A neutral C_i center in Hf3ZrTi2N6 (space group P2/m, no. 10) (24-atom cell, from the pure elements) was studied in revPBE (remark: doubtful: it includes the strain energy of another functional's geometry), where its formation energy equals 4.59 eV.
Within PBEsol, a neutral V_Ti center in ZrTiN2 (space group R-3m, no. 166) (28-atom cell, from the pure elements) is found to have a formation energy of 3.49 eV.
A neutral Al_i center in In5AlN6 (space group P3m1, no. 156) (36-atom cell, from the pure elements) was studied in PET-OMat-S (machine-learned potential), where its formation energy equals 2.15 eV.
Within optB88-vdW, a neutral Na-on-As antisite in Na3As (space group P63/mmc) (24-atom cell, Na-rich) (remark: doubtful: it includes the strain energy of another functional's geometry) is found to have a formation energy of 1.92 eV.
Within PET-OMat-S (machine-learned potential), a neutral Ge-on-Si antisite (site 3 of 4) in Ge3Si7 (space group C2) (30-atom cell, Ge-rich) is found to have a formation energy of 0.04 eV.
A neutral V_Sn center (6-fold site) in Sn4As3 (space group R-3m, no. 166) (28-atom cell, Sn-rich) was studied in PET-MAD-S 1.6 (machine-learned potential), where its formation energy equals 0.78 eV.
Within r²SCAN, a neutral Mg_i center in Mg2Zn3O5 (space group R3m, no. 160) (30-atom cell, from the pure elements) is found to have a formation energy of 0.83 eV.
A neutral P-on-Ta antisite in TaNb3P4 (space group C2) (32-atom cell, from the pure elements) was studied in PET-OMat-S+D3(BJ) (machine-learned potential), where its formation energy equals 3.48 eV.
Within revPBE, a neutral V_Si center (site 5 of 14) in SnSi7 (space group Pm, no. 6) (32-atom cell, Sn-rich) (remark: doubtful: it includes the strain energy of another functional's geometry) is found to have a formation energy of 1.85 eV.
Within PBE+D3, a neutral V_Ga center in zinc-blende gallium phosphide (32-atom cell, P-rich) is found to have a formation energy of 3.50 eV.
Within optB88-vdW, a neutral W vacancy in MoWS2Te2 (space group P-6m2) (under -0.75% of biaxial strain in the (0001) plane (on the ordered crystal's own axes), 24-atom cell, from the pure elements) (remark: doubtful: it includes the strain energy of another functional's geometry) is found to have a formation energy of 5.05 eV.
Within MACE-MPA-0 (machine-learned potential), a neutral V_Pt center in L12 Fe3Pt (space group Pm-3m, no. 221) (32-atom cell, Fe-rich) is found to have a formation energy of 2.42 eV.
A neutral V_Zr center (site 2 of 3) in Zr3NbN4 (space group I4/mmm, no. 139) (32-atom cell, from the pure elements) was studied in PBE (remark: doubtful), where its formation energy equals 2.95 eV.
A neutral V_La center in LaIr3B2 (space group P6/mmm, no. 191) (36-atom cell, from the pure elements) was studied in PET-OMAD-S (machine-learned potential), where its formation energy equals 3.60 eV.
Within LAK, a neutral Y_Sc center in YScIn2N4 (space group R-3m, no. 166) (32-atom cell, from the pure elements) (remark: doubtful: it includes the strain energy of another functional's geometry) is found to have a formation energy of 0.37 eV.
Within PBEsol, a neutral V_Pb center in PbSnSTe (space group R3m, no. 160) (28-atom cell, from the pure elements) (remark: doubtful) is found to have a formation energy of 1.00 eV.